Simulation summary

Crystal  Case  Theory  Remark  Surface reaction barrier from the adsorbed reactant, E_act [eV]  ΔETS with reactants at infinite separation as reference [eV]  Energetic span δE, max(Ej − Ei) with state j after state i [eV]
otherwise H-covered Ge(001)-2×1  reaction Ge2H6(g) → GeH3* + GeH3* (dissociative adsorption) at the two atoms of one dimer (bare Ge and bare Ge), 2.56 nm² cell  rev-vdW-DF2//r2SCAN+rVV10  r2SCAN+rVV10 missed its lab check on barriers  0.92  0.44  0.92